First-principles data

AlIn$_{3}$Sb$_{4}$ (space group Pc) was studied in DFT (PBEsol), where its volume equals 33 Å³ per atom.
Al4ZrGeS10 (space group Amm2) was studied in PET-OMAD-S (machine-learned potential), where its volume equals 20 Å³ per atom.